DFT results

Formula	Symmetry	Functional	n_∞	Clamped-ion dielectric permittivity ε(∞)	Real refractive index (589 nm)	Long-wavelength Δn	Birefringence (λ = 589 nm)	Abbe value
NpNaRbF6	#163	r2SCAN shifted to the HSE06 gap	1.40	1.96	1.41	0.017	0.018	79